Computed values

compound & space group & method & B$_0$ [GPa] \\
\hline
Ni2Mn3O8 & C2/m & r2SCAN+U & 157 \\
Dy$_6$Si$_2$Tl & No. 189 & DFT (r2SCAN) & 67 \\